Q: What does PBE0-D3(BJ) on r2SCAN+rVV10 geometries give for one Ne atom in amorphous SiOC (9 at.% C, no H, modeled as Si42C10O64) (at the migration bottleneck of one glass model, inside a ring with 10 Si, 1 C and 9 O members, centred 2.34 Å from the nearest atom before gas insertion, tightest contact 2.43 Å from guest Ne to host O) (remark: not checked against measurements; the glass is a bond-switching model)?
A: The barrier to permeation (highest point of the easiest path through the glass, relative to the free gas) is 0.25 eV and the barrier to diffusion (highest point of the easiest path through the glass, relative to the lowest site) is 0.34 eV.

Q: What does r2SCAN on r2SCAN+rVV10 geometries give for one H2O molecule in amorphous SiO2 (at one cell's bottleneck, in a ring of 8 Si and 8 O atoms, centred 2.16 Å from the nearest atom of the undisturbed glass, closest contact H to O 2.00 Å) (remark: the same calculation in r2SCAN+rVV10 missed its lab check on average over such films; a learned potential made the glass)?
A: The barrier to permeation (highest point of the easiest path through the glass, relative to the free gas) is 0.30 eV and the barrier to diffusion (highest point of the easiest path through the glass, relative to the lowest site) is 0.65 eV.

Q: What does r2SCAN on r2SCAN+rVV10 geometries give for one Ar atom in amorphous GeS2 (at one cell's bottleneck, centred 2.53 Å from the nearest atom of the undisturbed glass, closest contact Ar to S 3.02 Å) (remark: not checked against measurements; a learned potential made the glass; the top is approximate, as no saddle converged)?
A: The barrier to permeation (highest point of the easiest path through the glass, relative to the free gas) is 0.76 eV and the barrier to diffusion (highest point of the easiest path through the glass, relative to the lowest site) is 0.84 eV.

Task: estimate the PBE0-D3(BJ) on r2SCAN+rVV10 geometries result for one CO molecule in amorphous SiOCN with 11% H (modelled as Si40O40N18C10H14) (remark: not checked against measurements; the glass is a bond-switching model; for the intact gas, which may also react with the glass; in some cells the barrier is only a lower bound for its path).
Answer: barrier to permeation (highest point of the easiest path through the glass, relative to the free gas, median over 5 cells) 0.68 eV and barrier to diffusion (highest point of the easiest path through the glass, relative to the lowest site, median over 5 cells) 1.05 eV